Simulation summary

bare Ru(0001), (cyclopentadienyl)tris(dimethylamido)hafnium adsorbed on a full inhibitor layer of 1,2,4-triazole (bound by triazole → C2H3N3*; 3.8 per nm²), 1.57 nm² cell by transition-state theory on optB88-vdW//r2SCAN+rVV10 (remark: not checked against measurements; with estimated vibrations) → Arrhenius desorption activation energy of the intact molecule at 250 °C 0.98 eV, 150 °C rate constant for desorption as the intact molecule, as log10(k/s⁻¹) 7.4, 250 °C rate constant for desorption as the intact molecule, as log10(k/s⁻¹) 9.7, 350 °C rate constant for desorption as the intact molecule, as log10(k/s⁻¹) 11.2
β-Si$_{3}$N$_{4}$(0001) with 6.0 OH/nm² and 6.0 NH/nm², MoCl5 adsorbed on a full inhibitor layer of (dimethylamino)trimethylsilane (bound by SiMe3(NMe2) + H* → SiC3H9* + C2H7N; 2.0 per nm²), less one molecule per cell,, A = 1.50 nm² per cell by transition-state theory on HSE06-D3(BJ)//r2SCAN+rVV10 (remark: not checked against measurements; the slab has a lower form; with estimated vibrations) → Arrhenius desorption activation energy of the intact molecule at 400 °C 1.46 eV, 250 °C rate constant for desorption as the intact molecule, as log10(k/s⁻¹) 3.5, 400 °C rate constant for desorption as the intact molecule, as log10(k/s⁻¹) 6.6, 550 °C rate constant for desorption as the intact molecule, as log10(k/s⁻¹) 8.6
amorphous SiO2 with 4.1 OH per nm², tetrakis(dimethylamido)hafnium adsorbed on a full inhibitor layer of pivalic acid (bound by tBuCOOH + OH* → C5H9O2* + H2O; 2.8 per nm²), less one molecule per cell,, 1.45 nm² cell by transition-state theory on optB88-vdW//r2SCAN+rVV10 (remark: not checked against measurements; one patch of a glass that a learned potential made; the slab has a lower form; with estimated vibrations) → Arrhenius desorption activation energy of the intact molecule at 250 °C 1.21 eV, 150 °C rate constant for desorption as the intact molecule, as log10(k/s⁻¹) 4.7, 250 °C rate constant for desorption as the intact molecule, as log10(k/s⁻¹) 7.5, 350 °C rate constant for desorption as the intact molecule, as log10(k/s⁻¹) 9.3
clean Cu(111) surface, bis(ethylcyclopentadienyl)ruthenium adsorbed on a full inhibitor layer of trichloro(propyl)silane (bound by Si(nPr)Cl3 → SiC3H7Cl2* + Cl*; 2.0 per nm²), less one molecule per cell,, A = 1.48 nm² per cell by transition-state theory on optB88-vdW//r2SCAN+rVV10 (remark: not checked against measurements; with estimated vibrations) → Arrhenius desorption activation energy of the intact molecule at 250 °C 1.27 eV, 150 °C rate constant for desorption as the intact molecule, as log10(k/s⁻¹) 3.1, 250 °C rate constant for desorption as the intact molecule, as log10(k/s⁻¹) 6.0, 350 °C rate constant for desorption as the intact molecule, as log10(k/s⁻¹) 7.9